Computed values

Crystal; Symmetry; Case; Theory; Remark; Result
SrCaAu2Sb2; Cm; -; AM05; doubtful: the cell and its end members may not have kept one structure; mixing enthalpy with respect to P-6m2 SrAuSb and P-6m2 CaAuSb 7.394 meV/atom
Zn6HgSe3Te4; R3m; -; MACE-MPA-0 (machine-learned potential); -; lowest optical phonon frequency at Γ (imaginary shown as negative) 19.25 cm-1
Zr4Te3Se; C2; -; DFT (PBEsol); -; lowest optical phonon frequency at Γ (imaginary shown as negative) 92.48 cm-1
CrBiO4; C2/c; -; r2SCAN+rVV10; -; heat of formation -1.74 eV atom⁻¹
AlB2P2As; Imm2; +1% (100) biaxial strain; HSE06 hybrid DFT; -; V/N 15.1 Å³ per atom
Ca2Co3Au; R-3m; -1% (10-10) biaxial strain; r2SCAN meta-GGA; -; "near-Fermi-level density of states (DOS, window half-width ≈ 0.2 eV) 0.608 states/eV per atom; spin polarization around the Fermi energy -59.69 %; maximum atom-resolved spin moment 1.673 μ_B; strain energy 1.687 meV/atom; average of the two in-plane principal stresses (tension taken as positive) -1.579 GPa"
Hg2GeSiAs4; I-4; -; r2SCAN meta-GGA; -; lowest optical phonon frequency at Γ (imaginary shown as negative) 25.96 cm-1
CdAg; P4/nmm; at the lattice parameters of AuAg; WC; -; "near-Fermi-level density of states (DOS, window half-width ≈ 0.2 eV) 0.266 states/eV per atom; mean carrier speed at the Fermi energy 11.96 10⁵ m/s"
Sr5N2S2; C2/m; -; DFT (PBEsol); doubtful; "average electronic part of the relative permittivity 5.942; direction-averaged n(0) 2.438"
Li2CdSiSe2Te2; C2; -; SevenNet-0 (machine-learned potential); -; heat of formation -0.69 eV atom⁻¹
Ge2Sn4SiC; Amm2; +1.6% strain applied along the [100] axis; HISS; -; "near-Fermi-level density of states (DOS, window half-width ≈ 0.2 eV) 0.086 states/eV per atom; strain energy 1.759 meV/atom; axial stress under uniaxial loading (tensile positive) 1.536 GPa"
Zr2RhP; Amm2; -; HSE06 hybrid DFT; -; "near-Fermi-level density of states (DOS, window half-width ≈ 0.2 eV) 0.548 states/eV per atom; mean carrier speed at the Fermi energy 4.381 10⁵ m/s"
K2BiIO6; Fm-3m; -; DFT (PBEsol); -; incompressibility 115 GPa
YAuSTe; R-3m; -; r2SCAN+D3(BJ); -; V/N 25.0 Å³ per atom
CsCl-type CoHf; -; -; PBEsol+DMFT; not the ground state; "long-time d-shell moment in the paramagnet (maximum over sites) 0.510 μ_B; instantaneous d-shell moment (maximum over sites) 1.497 μ_B; QP mass enhancement 1.771"
Ag3Ga; Pm-3m; +1.6% (111) biaxial strain; PET-OMat-S (machine-learned potential); without LO-TO splitting; highest phonon wavenumber at q = 0 (without LO–TO splitting) 146 cm-1
W2MoAl; Ama2; -; HSE06 hybrid DFT; -; heat of formation -0.12 eV atom⁻¹
V4NiPd; Cmmm; +3% biaxial (001) strain at constant perpendicular cell length; HSE06 hybrid DFT; -; "near-Fermi-level density of states (DOS, window half-width ≈ 0.2 eV) 0.688 states/eV per atom; strain energy 30.83 meV/atom; average of the two in-plane principal stresses (tension taken as positive) 11.91 GPa"
CaPdSiN; P4/nmm; -; r2SCAN meta-GGA; -; calculated energy gap 0.00 eV
AgHg2AlTe4; I-42m; at p = 1.5 GPa; OFR2; -; calculated minimum direct band gap 0.442 eV
CuGeSiP3; Cm; -; optB88-vdW; -; near-Fermi-level density of states (DOS, window half-width ≈ 0.2 eV) 0.072 states/eV per atom
La2Ag3AuSi4; C222; at p = 3 GPa; DFT (PBEsol); -; lowest optical phonon frequency at Γ (imaginary shown as negative) 78.69 cm-1
Hg3HfTi2N6; C2/m; -; LAK; doubtful: it includes the strain energy of another functional's geometry; heat of formation -0.53 eV atom⁻¹
Cd6ZnS7; R3m; -; DFT (PBEsol); without LO-TO splitting; highest phonon wavenumber at q = 0 (without LO–TO splitting) 322 cm-1
MnFeAl; P4/nmm; -; r2SCAN meta-GGA; doubtful: it relaxed to a cell whose proportions differ from the given one's by over 8%; "near-Fermi-level density of states (DOS, window half-width ≈ 0.2 eV) 0.587 states/eV per atom; spin polarization around the Fermi energy 9.16 %; maximum atom-resolved spin moment 2.593 μ_B"
CrGe2; Fmmm; -; vdW-DF3-opt1; -; V/N 13.6 Å³ per atom
Ti3WPd2; Cmmm; -; DFT-LDA; -; near-Fermi-level density of states (DOS, window half-width ≈ 0.2 eV) 0.916 states/eV per atom
BaYTe2; R-3m; -; MACE-MPA-0 (machine-learned potential); -; heat of formation -1.56 eV atom⁻¹
MgZnS2; I-42d; -; PET-OMat-S (machine-learned potential); without LO-TO splitting; highest phonon wavenumber at q = 0 (without LO–TO splitting) 339 cm-1
LiIn2SbTe2; I-4m2; +1.5% biaxial (110) strain at constant perpendicular cell length; r2SCAN meta-GGA; without LO-TO splitting; highest phonon wavenumber at q = 0 (without LO–TO splitting) 289 cm-1
orthorhombic lithium magnesium nitride; -; -; r2SCAN meta-GGA; -; "κl,avg (300 K) 9.866 W/m-K; orientation-averaged phonon thermal conductivity at 300 K for isotopically pure material 10.03 W/m-K"
IrNi7; Fm-3m; -; HSE06 hybrid DFT; -; incompressibility 174 GPa